hexagonal ScTiNi4Ga2 (space group P-6m2, no. 187), neutral vacant nickel site (next to 3 Ga, 4 Ni, 3 Sc and 1 Ti), 32-atom cell
functional: WC
electronic density of states near the Fermi level (within about 0.4 eV): 0.713 states/eV per atom

Y3ScO6 (space group R-3), V substituting for Sc (site 1 of 2), 1 in 4
functional: vdW-DF
M_tot per cell: 2 μB
highest spin magnetic moment among all atomic sites: 1.765 μB

cubic Sc3SiC (space group Pm-3m, no. 221), nickel replacing silicon, 1 in 7
functional: r2SCAN+rVV10
electronic density of states near the Fermi level (within about 0.4 eV): 0.370 states/eV per atom

MoPd3 (space group I4/mmm)
functional: GGA-PBEsol
average volume per atom: 14.5 A^3/atom

tetragonal Sr2Pd4AuGa3 (space group P-4m2, no. 115)
functional: HSE
enthalpy of formation: -0.77 eV per atom

VNbO4 (space group P-421m), H substituting for O (next to 2 Nb and 1 V), 6.25% H
functional: r²SCAN
lattice parameter a: 4.693 angstrom
c: 6.038 angstrom
mean dopant-site bond length (CN = 3): 2.113 angstrom
atomic volume change ΔΩ/Ω0: 0.605 %

MgNi3 (space group P63/mmc), (0001) surface, 8.2 Å film
functional: GGA-PBEsol
average nearest-neighbor distance: 2.457 angstrom
film thickness measured between the outermost atomic centers: 6.649 angstrom
closest atom–atom distance: 2.423 angstrom

CaPt3P (space group C2/m), neutral Pt vacancy (9-fold site), 30-atom cell
functional: MS-PBEl
electronic density of states near the Fermi level (within about 0.4 eV): 0.375 states/eV per atom